- amorphous multicomponent oxide with In, Ga and Zn cations in a mole ratio of 1:4:1, O atom (neighbours Ga at 1.92 Å (which has 4 O), Zn at 2.13 Å (4 O), In at 2.14 Å (6 O), In at 2.16 Å (5 O); 3.77 Å from the defect) at an O vacancy holding two H (charge 0; as two H on metals; the missing O was bonded to 2 Ga and 1 Zn; nearest metals Ga at 1.8 Å, Ga at 2.4 Å, Zn at 2.6 Å, Ga at 3.0 Å and Ga at 3.6 Å): LAK on r2SCAN geometries (remark: such values missed their lab check; a learned potential made the glass; includes a lasting rearrangement of the glass) ¹⁷O quadrupolar coupling constant C_Q 2.66 MHz, electric field gradient asymmetry parameter 0.05
- amorphous oxide of In and Zn in the atomic ratio 1:2, O atom (bonded to 2 In and 2 Zn at 1.95 to 2.20 Å), defect-free, quenched sample 3: r2SCAN with semicore states (remark: such values missed their lab check; a learned potential made the glass) ¹⁷O quadrupolar coupling constant C_Q 1.79 MHz
- amorphous oxide of In and Ga in the atomic ratio 1:1, O atom (bonded to 3 In; to 4 In without the defect; 1.53 Å from the defect) at an O vacancy holding one H (charge -1; as H on metal; the missing O was bonded to 3 In and 1 Ga; nearest metals Ga at 1.9 Å, In at 2.4 Å, In at 2.6 Å, In at 2.7 Å and In at 3.1 Å): LAK on r2SCAN geometries (remark: such values missed their lab check; a learned potential made the glass; it may ionize in a larger cell; metals trap two of the electrons, and in HSE06 such forms are almost never as stable as charge +1; includes a lasting rearrangement of the glass) ¹⁷O quadrupolar coupling constant C_Q 4.57 MHz
- amorphous oxide of Ga and Zn in the atomic ratio 1:5, O atom (bonded to 1 Ga and 3 Zn at 1.92 to 2.11 Å), defect-free, quenched sample 6: LAK on r2SCAN geometries (remark: such values missed their lab check; a learned potential made the glass) ¹⁷O quadrupolar coupling constant C_Q -2.75 MHz
- amorphous oxide of In and Zn in the atomic ratio 2:1, O atom (bonded to 3 In and 1 Zn; 3.83 Å from the defect) at an O vacancy holding one H (charge -1; as H on metal; the missing O was bonded to 3 In and 1 Zn; nearest metals In at 1.9 Å, In at 2.1 Å, In at 2.6 Å, Zn at 2.7 Å and In at 2.9 Å): r²SCAN (remark: such values missed their lab check; a learned potential made the glass; it may ionize in a larger cell; metals trap two of the electrons, and in HSE06 such forms are almost never as stable as charge +1) ¹⁷O quadrupolar coupling constant C_Q 2.30 MHz, electric field gradient asymmetry parameter 0.58
- amorphous oxide of In and Zn in the atomic ratio 1:5, O atom (bonded to 4 Zn at 1.96 to 2.08 Å) (the higher in coupling of 2 such), defect-free, quenched sample 5: r2SCAN with semicore states (remark: such values missed their lab check; a learned potential made the glass) ¹⁷O quadrupolar coupling constant C_Q -2.16 MHz
- amorphous oxide of In and Ga in the atomic ratio 3:1, O atom (bonded to 3 In and 1 Ga at 1.85 to 2.60 Å), defect-free, quenched sample 5: r2SCAN with semicore states (remark: such values missed their lab check; a learned potential made the glass) ¹⁷O quadrupolar coupling constant C_Q 3.84 MHz
- amorphous In-Ga-Zn oxide (In:Ga:Zn = 3:2:1), O atom (bonded to 3 In and 1 Ga at 1.98 to 2.31 Å), defect-free, quenched sample 5: LAK on r2SCAN geometries (remark: such values missed their lab check; a learned potential made the glass) ¹⁷O quadrupolar coupling constant C_Q 1.81 MHz
- amorphous Ga-Zn oxide (Ga:Zn = 1:1), O atom (bonded to 1 Ga and 2 Zn at 1.80 to 1.95 Å) (the 2nd highest in coupling of 3 such), defect-free, quenched sample 6: r2SCAN with semicore states (remark: such values missed their lab check; a learned potential made the glass) ¹⁷O quadrupolar coupling constant C_Q 4.73 MHz
- amorphous multicomponent oxide with In, Ga and Zn cations in a mole ratio of 4:1:1, O atom (bonded to 3 In and 1 Zn; 2.89 Å from the defect) at an O vacancy holding two H (charge 0; as two H on metals; the missing O was bonded to 3 In; nearest metals In at 2.1 Å, In at 2.2 Å, In at 2.2 Å, In at 3.0 Å and In at 3.4 Å): HSE06 on r2SCAN geometries (remark: such values missed their lab check; a learned potential made the glass) ¹⁷O quadrupolar coupling constant C_Q -2.89 MHz
- amorphous oxide of In and Ga in the atomic ratio 2:1, O atom (bonded to 3 In and 1 Ga at 1.87 to 2.41 Å), defect-free, quenched sample 8: LAK on r2SCAN geometries (remark: such values missed their lab check; a learned potential made the glass) ¹⁷O quadrupolar coupling constant C_Q 1.74 MHz
- amorphous multicomponent oxide with In, Ga and Zn cations in a mole ratio of 2:3:1, O atom (bonded to 2 Ga and 1 Zn; 3.69 Å from the defect) at an O vacancy holding one H (charge -1; as H on metal; the missing O was bonded to 1 In, 2 Ga and 1 Zn; nearest metals Ga at 1.6 Å, Ga at 1.8 Å, Zn at 2.5 Å, In at 2.8 Å and Ga at 3.3 Å): HSE06 on r2SCAN geometries (remark: such values missed their lab check; a learned potential made the glass; metals trap two of the electrons, and in HSE06 such forms are almost never as stable as charge +1; the sign means little, as η is near 1) ¹⁷O quadrupolar coupling constant C_Q -5.32 MHz
- amorphous oxide of Ga and Zn in the atomic ratio 2:1, O atom (bonded to 2 Ga and 1 Zn; 2.73 Å from the defect) at an O vacancy holding one H (charge -1; as H on metal; the missing O was bonded to 2 Ga and 1 Zn; nearest metals Ga at 1.8 Å, Ga at 1.9 Å, Ga at 3.1 Å, Ga at 3.1 Å and Zn at 3.3 Å): r²SCAN (remark: such values missed their lab check; a learned potential made the glass; metals trap two of the electrons) ¹⁷O quadrupolar coupling constant C_Q 4.48 MHz, electric field gradient asymmetry parameter 0.20
- amorphous oxide of In and Zn in the atomic ratio 5:1, O atom (bonded to 4 In; 3.75 Å from the defect) at an O vacancy holding two H (charge 0; as two H on metals; the missing O was bonded to 2 In and 1 Zn; nearest metals Zn at 2.0 Å, In at 2.2 Å, In at 2.5 Å, Zn at 2.7 Å and In at 3.5 Å): r²SCAN (remark: such values missed their lab check; a learned potential made the glass; includes a lasting rearrangement of the glass; the sign means little, as η is near 1) ¹⁷O quadrupolar coupling constant C_Q 2.51 MHz, electric field gradient asymmetry parameter 0.95
- amorphous oxide of In and Ga in the atomic ratio 1:5, O atom (bonded to 3 Ga; 2.86 Å from the defect) at an O vacancy with one H 3.0 Å away (charge -1; as H on metal; the missing O was bonded to 3 Ga; the metals nearest to the vacant site are Ga at 1.4 Å, Ga at 1.7 Å, Ga at 2.2 Å, Ga at 3.5 Å and Ga at 3.5 Å): HSE06 on r2SCAN geometries (remark: such values missed their lab check; a learned potential made the glass; metals trap two of the electrons, and in HSE06 such forms are almost never as stable as charge +1; includes a lasting rearrangement of the glass) ¹⁷O quadrupolar coupling constant C_Q 5.06 MHz
- amorphous multicomponent oxide with In, Ga and Zn cations in a mole ratio of 1:2:1, O atom (bonded to 2 In, 1 Ga and 1 Zn; 3.15 Å from the defect) at interstitial H (charge +1; as a hydroxyl; nearest metals Ga at 2.4 Å, Ga at 2.8 Å, Ga at 2.8 Å, Zn at 2.8 Å and Ga at 2.9 Å): LAK on r2SCAN geometries (remark: such values missed their lab check; a learned potential made the glass; includes a lasting rearrangement of the glass) ¹⁷O quadrupolar coupling constant C_Q -1.48 MHz